[ωB97X-D3(BJ)] transition structure for Mo(HCOO)(OH)Br2 formation by gas-phase addition of HCHO to MoO2Br2, triplet path, step 1 of 2: net spin population on the first reactant fragment = 1.88
[r²SCAN+rVV10] a-HfO2 (6.7 OH/nm²), Si atom (in Cl3Si; bonded to 3 Cl, and to O of the surface) of reacted SiCl4 (split into Cl3Si (on O) and Cl (on Hf)), coverage 0.84 per nm² (remark: one small patch, and a learned potential made the glass; other products may be lower): Si-Cl bond length (min) = 2.04 angstrom, d_max(Si–Cl) = 2.05 angstrom, adsorbate–surface Si–O bond length = 1.59 angstrom, Δz above the uppermost heavy atom of the adsorbate-free surface = 0.1 angstrom